Simulation summary

amorphous In-Ga-Zn oxide (In:Ga:Zn = 10:1:1), O atom (neighbours In at 2.08 Å (which has 6 O), In at 2.18 Å (6 O), In at 2.26 Å (6 O), In at 2.63 Å (5 O); 2.6 Å from the defect) at an O vacancy (charge 0; the missing O was bonded to 2 In and 1 Zn; nearest metals In at 1.7 Å, In at 1.9 Å, Zn at 2.1 Å, In at 3.4 Å and In at 3.5 Å); r²SCAN (remark: such values missed their lab check; a learned potential made the glass; it may ionize in a larger cell); ¹⁷O quadrupolar coupling constant C_Q 1.10 MHz; ηQ 0.34